Calculated properties

hexagonal CoAg in P6_3/mmc by DFT-PBE => density of states within about 0.2 eV of the Fermi level 1.015 states/eV per atom, mean Fermi velocity 3.372 10⁵ m/s, spin polarisation near the Fermi level -71.16 %, largest spin moment on one atom 1.812 μB
monoclinic NaLiSc2Hf4O12 in Pm by MS2 => calculated smallest direct gap 4.475 eV